Calculated properties

DD-PBE0 on HSE06 geometries run on zinc(II) oxide, Re substituting for Zn (Re_Zn), charge +2, spin 3/2, about Cs symmetry, nucleus: Zn with 4 O at 1.96 to 2.07 Å, 3.47 Å from the atom with the most spin, mean of 2 alike (remark: the isotropic part lacks core polarization) finished: ⁶⁷Zn isotropic hyperfine interaction A_iso = 3.67 MHz, ⁶⁷Zn dipolar hyperfine coupling T (A∥ = a_iso + 2T) = 0.26 MHz